Crystal	Symmetry	System	Theory	Remark	Result
OsCoSn4	#97	-	HSE06 hybrid DFT	-	N(E) within ~0.2 eV of EF 0.260 states/eV per atom
MoRu2Ni	#123	-0.8% [100] uniaxial strain	r2SCAN meta-GGA	-	N(E) within ~0.2 eV of EF 0.618 states/eV per atom; mean Fermi speed 4.884 10⁵ m/s; strain-induced change in total energy 0.877 meV per atom; uniaxial stress (tension positive) -2.533 GPa
Au2SnSb2	#166	+1.5% (0001) biaxial strain	HSE06 hybrid DFT	-	mean atomic volume 24.1 Å³ per atom
MgHg3S2Se2	#160	under biaxial strain of +2% in the (0001) plane, other dimensions fixed	r2SCAN meta-GGA	-	mean nearest-neighbour distance 2.593 angstrom; smallest first-neighbour distance of mercury 2.599 angstrom; maximum distance from Hg to its first-shell neighbors 2.715 angstrom
Hg3Bi2S2Cl8	#12	+0.8% (100) biaxial strain	DFT-LDA	doubtful	hole effective mass (harmonic mean over directions) 3.284 mₑ
C54H58Sn2	#2	-	r²SCAN+D3(BJ)	doubtful: it includes the strain energy of another functional's geometry	E_f -0.05 eV per atom
Mn2Hg2STe3	#160	-	HSE06 hybrid DFT	not the ground state	computed band-gap energy 0.00 eV
KLiZnO2	#12	+3.6% uniaxial deformation along [001], cell otherwise fixed	PBEsol+D3(BJ)	-	computed Eg (direct) 2.202 eV
La4SbP2S	#10	-	HSE06 hybrid DFT	-	elastic Debye temperature θD 302.8 K
FePtPd14	#38	-	DFT (PBEsol)	-	computed band-gap energy 0.00 eV
PNO2F6	C2/m	-1% biaxial strain in the (001) plane	rev-vdW-DF2	doubtful	hole effective mass (harmonic mean over directions) 8.972 mₑ
Co8NiAg	#156	+2% (11-20) biaxial strain	EAM (force field)	-	mean atomic volume 12.0 Å³ per atom